Computed values

## ZrIr2Zn [Fm-3m], Pd substituting for Ir, 1 in 16
DFT-r2SCAN results
N(E) within ~0.4 eV of EF: 0.279 states/eV per atom